With TASK, we obtain for Ti5In2Bi (I4/mmm, No. 139) a density of states within about 0.4 eV of the Fermi level of 0.745 states/eV per atom.

Calculations on the (100) surface of CsSbF4 (C2) (3.8 Å film) with mBEEF yield a calculated band gap of 4.8 eV.